Computed values

PBEsol run on tetragonal Sc2PtPd intermetallic (P4/mmm, #123), Y atom occupying a Sc lattice site (Y_Sc), sublattice concentration 1/16 finished: density of states within about 0.4 eV of the Fermi level = 0.666 states/eV per atom
r²SCAN run on TiPdPb (F-43m), Sb substituting for Pb, 1 in 8 finished: substitution energy = -0.6 eV
MACE-MPA-0 (machine-learned potential) run on orthorhombic C1 N4 Zr5 (Immm, #71), neutral Zr vacancy (V_Zr) (site 3 of 3), 30 atoms per supercell, pure elements as reference finished: defect formation energy = 4.3 eV
SevenNet-0+D3(BJ) (machine-learned potential) run on monoclinic As7 P5 Te12 (Cm, #8) (remark: doubtful: it relaxed to a cell whose proportions differ from the given one's by over 8%) finished: volume = 26 Å³/atom
PBEsol run on tetragonal ZrBi intermetallic (P4/nmm, #129), (001) surface, d_slab = 6.3 Å finished: surface energy = 0.3 J/m2
r²SCAN run on orthorhombic Mn2ZrWO8 (manganese zirconium tungsten oxide) (Cmmm, #65) (remark: not the ground state) finished: largest spin moment on one atom = 3.469 μB
r²SCAN run on tetragonal Au2Al intermetallic (I41/amd, #141), (001) surface, d_slab = 17.1 Å finished: calculated band gap = 0.0 eV; vs measured: bulk Au2Al (phase not stated): band gap 0 eV (metallic, no gap)
PBEsol run on orthorhombic Ag2In intermetallic (Pnma, #62), (010) surface, d_slab = 4.2 Å finished: work function = 4.1 eV
HSE06 run on monoclinic V5Pd intermetallic (C2/m, #12), (110) surface, d_slab = 11.4 Å finished: calculated band gap = 0.0 eV
HSE12 run on CsCaMnCl6 (C2), (100) surface, 3.5 Å film finished: ionization energy = 8.1 eV
HSE06 run on tetragonal Sr2IrRh4Sb3 (strontium iridium rhodium antimonide) (P-4m2, #115), neutral antisite Ir on the Sb sublattice (Ir_Sb) (4-fold site), 30 atoms per supercell finished: density of states within about 0.4 eV of the Fermi level = 0.565 states/eV per atom
r²SCAN run on tetragonal C1 Hf2 N2 Nb1 (I4mm, #107) finished: lattice constant a = 3.196 Å, lattice constant c = 13.62 Å
LDA run on monoclinic Sc3GaN4 (scandium gallium nitride) (C2/m, #12), neutral N vacancy (V_N) (next to 1 Ga and 5 Sc), 32 atoms per supercell, pure elements as reference (remark: doubtful: it includes the strain energy of another functional's geometry) finished: defect formation energy = 3.7 eV
r²SCAN run on MgLaNi2Ga2 (P-3m1) finished: volume = 18 Å³/atom
r2SCAN+D3(BJ) run on monoclinic Br1 I3 O2 Y4 (Cm, #8) finished: volume = 28 Å³/atom
r²SCAN run on hexagonal VW5N6 (vanadium tungsten nitride) (P-6m2, #187), C atom occupying a N lattice site (C_N) (site 1 of 3), sublattice concentration 1/24 finished: lattice constant a = 2.845 Å, lattice constant c = 17.01 Å, mean distance from the doped site to its 6 nearest neighbours = 2.163 Å, change in volume per atom = 0.120 %